the reaction Si(CH3)(N(C(CH3)(NCH3))(CH3))* → Me-amd* + SiCH3* on Ir(111), Me-amd: N,N'-dimethylacetamidinate
functional: optB88-vdW//rev-vdW-DF2
remark: not checked against measurements
ΔE_r (each adsorbed species calculated separately): -0.36 eV